{"compound": "NiSi2", "space_group": "Fm-3m", "system": "Fe on the Si site, rich limits set by the pure elements or spontaneous vacancies, ignoring other compounds", "method": "DFT (r2SCAN)", "remark": "not checked against measurements", "dissolution energy of Fe from bulk Fe (Ni-rich) [eV]": -0.27, "dissolution energy of Fe from bulk Fe (Si-rich) [eV]": -0.10}
{"compound": "HfC", "space_group": "Fm-3m", "system": "Re interstitial", "method": "DFT (r2SCAN)", "remark": "not checked against measurements", "dissolution energy of Re, referenced to bulk Re [eV]": 10.04}
{"compound": "Ni interstitial defect in hydrogenated a-C with 36 at.% H", "system": "charge 0, mean over cells' lowest sites", "method": "DFT (r2SCAN)", "remark": "not checked against measurements; the glass is a bond-switching model", "E_sol (ref. bulk Ni) [eV]": 0.99, "solution energy relative to a free Ni atom [eV]": -3.60}
{"compound": "Sn atom inserted into amorphous Zr41Si11N48", "system": "relaxed from the largest voids, mean over sites", "method": "PBEsol on r2SCAN geometries", "remark": "not checked against measurements; a learned potential made the glass", "E_sol (ref. bulk Sn) [eV]": 0.97}
{"compound": "amorphous Hf2Si2O5N2 network", "system": "one He atom, at one cell's lowest site, centred 2.6 Å from the nearest atom of the undisturbed glass, closest contact He to O 2.64 Å", "method": "r2SCAN+rVV10", "remark": "not checked against measurements; a learned potential made the glass", "ΔE_sol (free gas → dissolved state, negative if exothermic) [eV]": 0.02, "solution-energy zero-point correction ΔE_ZPE [eV]": 0.03}
{"compound": "Ti2AlC", "space_group": "P63/mmc", "system": "F interstitial, most stable site, F next to 3 Al and 2 Ti, F taken from F2 gas", "method": "DFT (r2SCAN)", "remark": "not checked against measurements", "energy of solution ΔE_sol (ZPE not included) [eV]": -3.21, "heat of solution with zero-point correction [eV]": -3.21}
{"compound": "TiSi2", "space_group": "Cmcm", "system": "Cr on the Ti site", "method": "optB86b-vdW on r2SCAN geometries", "remark": "not checked against measurements", "Cr impurity formation energy, referenced to bulk Cr and bulk Ti [eV]": 2.04}
{"compound": "Ti5Si3", "space_group": "P63/mcm", "system": "Ir interstitial", "method": "optB86b-vdW on r2SCAN geometries", "remark": "not checked against measurements", "dissolution energy of Ir, referenced to bulk Ir [eV]": 0.47}
{"compound": "amorphous LaAlO3 network", "system": "one Ar atom, at one cell's lowest site, centred 2.12 Å from the nearest atom of the undisturbed glass, closest contact Ar to O 2.85 Å", "method": "rev-vdW-DF2 on r2SCAN+rVV10 geometries", "remark": "not checked against measurements; a learned potential made the glass; bonds of the glass change; counted from a lower form of the glass; a structure isn't fully relaxed", "ΔE_sol (free gas → dissolved state, negative if exothermic) [eV]": 0.66}
{"compound": "Mo3Al", "space_group": "Pm-3n", "system": "Na on Mo's site, rich limits set by the pure elements or spontaneous vacancies, ignoring other compounds", "method": "DFT (r2SCAN)", "remark": "not checked against measurements", "dissolution energy of Na from bulk Na (Mo-rich) [eV]": 3.89, "dissolution energy of Na from bulk Na (Al-rich) [eV]": 3.54}
{"compound": "WN", "space_group": "Pm-3m", "system": "Y on the W site", "method": "optB86b-vdW on r2SCAN geometries", "remark": "not checked against measurements", "Y impurity formation energy, referenced to bulk Y and bulk W [eV]": 1.06}
{"compound": "Ti atom inserted into amorphous AlN", "system": "charge +3, Fermi level at mid-gap, mean over cells' lowest sites", "method": "DFT (r2SCAN)", "remark": "not checked against measurements; a learned potential made the glass; charge or spin leaves the guest in some cells", "E_sol (ref. bulk Ti) [eV]": 1.12, "solution energy relative to a free Ti atom [eV]": -3.52}
{"compound": "RuAl", "space_group": "Pm-3m", "system": "Re on the Ru site, rich limits set by the pure elements or spontaneous vacancies, ignoring other compounds", "method": "DFT (r2SCAN)", "remark": "not checked against measurements", "dissolution energy of Re from bulk Re (Ru-rich) [eV]": 1.24, "dissolution energy of Re from bulk Re (Al-rich) [eV]": -0.19}
{"compound": "Ti2AlN", "space_group": "P63/mmc", "system": "Y on Al's site", "method": "PBEsol on r2SCAN geometries", "remark": "not checked against measurements", "Y impurity formation energy, referenced to bulk Y and bulk Al [eV]": 2.03}
{"compound": "Ta5N6", "space_group": "P63/mcm", "system": "interstitial Mo", "method": "DFT (r2SCAN)", "remark": "not checked against measurements; the ideal crystal is unstable in this method", "dissolution energy of Mo, referenced to bulk Mo [eV]": 2.66}
{"compound": "VN", "space_group": "P-6m2", "system": "F bound to the V vacancy, F next to 2 V and 4 N, including the vacancy's formation, F taken from HF with release of H2, removed V referred to the pure element", "method": "PBEsol on rescaled r2SCAN geometries", "remark": "not checked against measurements", "energy of solution ΔE_sol (ZPE not included) [eV]": 7.36, "energy of dissolution (r2SCAN ZPVE included) [eV]": 7.35}
{"compound": "PtAl2", "space_group": "Fm-3m", "system": "Ta on the Pt site", "method": "RPBE on r2SCAN geometries", "remark": "not checked against measurements", "Ta impurity formation energy, referenced to bulk Ta and bulk Pt [eV]": 4.84}
{"compound": "Mo3Si", "space_group": "Pm-3n", "system": "Fe on the Si site", "method": "optB86b-vdW on r2SCAN geometries", "remark": "not checked against measurements", "Fe impurity formation energy, referenced to bulk Fe and bulk Si [eV]": 1.53}
{"compound": "CoTi", "space_group": "Pm-3m", "system": "C bound to the Ti vacancy, C next to 2 Co and 4 Ti, one Co atom moved from its own site to a site of Ti, including the vacancy's formation, C taken from diamond, removed Ti referred to the pure element", "method": "r2SCAN+rVV10 on rescaled r2SCAN geometries", "remark": "not checked against measurements; run without spin, though r2SCAN and PBEsol would make the crystal ferromagnetic; the whole cell distorts, so it may depend much on the cell's size; the whole cell distorts around the lone vacancy, so it may depend much on the cell's size; a site further from the vacancy may bind it more", "energy of solution ΔE_sol (ZPE not included) [eV]": 0.14}
{"compound": "amorphous La2Si2O7 network", "system": "one H2O molecule, at one cell's lowest site, centred 1.25 Å from the nearest atom of the undisturbed glass, closest contact H to O 1.49 Å", "method": "r2SCAN+rVV10", "remark": "not checked against measurements; a learned potential made the glass; bonds of the glass change; for the intact gas, which may also react with the glass; counted from a lower form of the glass", "ΔE_sol (free gas → dissolved state, negative if exothermic) [eV]": -1.52, "solution-energy zero-point correction ΔE_ZPE [eV]": 0.10}
{"compound": "V2N", "space_group": "P-31m", "system": "O interstitial, most stable site, O next to 6 V and 2 N, O taken from O2 gas", "method": "DFT (r2SCAN)", "remark": "not checked against measurements", "energy of solution ΔE_sol (ZPE not included) [eV]": -2.38, "heat of solution with zero-point correction [eV]": -2.34}
{"compound": "AuAl2", "space_group": "Fm-3m", "system": "Mo on the Au site, rich limits set by the pure elements or spontaneous vacancies, ignoring other compounds", "method": "RPBE on r2SCAN geometries", "remark": "not checked against measurements", "dissolution energy of Mo from bulk Mo (Au-rich) [eV]": 2.74, "dissolution energy of Mo from bulk Mo (Al-rich) [eV]": 1.49}
{"compound": "Ru2Al3", "space_group": "I4/mmm", "system": "Pt on the Al site, the lowest of the inequivalent sites, rich limits set by the pure elements or spontaneous vacancies, ignoring other compounds", "method": "optB86b-vdW on r2SCAN geometries", "remark": "not checked against measurements", "dissolution energy of Pt from bulk Pt (Ru-rich) [eV]": 0.24, "dissolution energy of Pt from bulk Pt (Al-rich) [eV]": 1.36}
{"compound": "Nb4N3", "space_group": "I4/mmm", "system": "H trapped at a vacancy of Nb, the lowest of the inequivalent Nb sites, H next to 5 Nb, including the vacancy's formation, H taken from H2 gas, removed Nb referred to the pure element", "method": "RPBE on rescaled r2SCAN geometries", "remark": "not checked against measurements", "energy of solution ΔE_sol (ZPE not included) [eV]": 0.84, "energy of dissolution (r2SCAN ZPVE included) [eV]": 0.85}